First-principles data

Crystal & Space group & Theory & Result \\
\hline
TiSiO₄ & C2 & DFT (PBE) & a-axis lattice constant 9.227 Å; b-axis length 5.289 Å; lattice constant c 9.289 Å \\
Ga₅AlP₅As & P1 & DFT (PBEsol) & a-axis lattice constant 3.862 Å; b-axis length 6.811 Å; lattice constant c 10.21 Å; mass density 4.036 g/cm³; average nearest-neighbour interatomic distance 2.310 Å; mean separation ⟨d⟩ between aluminum and its 4 closest neighbors 2.414 Å \\